r²SCAN predicts that CuGa2AsSe2 [I-4m2] has a net moment of 0.00 μB/atom.
a learned potential, quasi-harmonic to first order, on a structure that the potential relaxed and DFT didn't predicts that Sc3O [P-3m1] has a mean linear thermal expansion at 300 K by a learned potential of 12.2 10⁻⁶/K, a mean linear thermal expansion from 300 to 1000 K by a learned potential of 13.1 10⁻⁶/K, a mean Grüneisen parameter at 300 K by a learned potential of 1.48, a thermal pressure coefficient at 300 K by a learned potential of 2.87 MPa/K, a thermal expansion along a at 300 K by a learned potential of 10.3 10⁻⁶/K and a thermal expansion along b at 300 K by a learned potential of 10.3 10⁻⁶/K.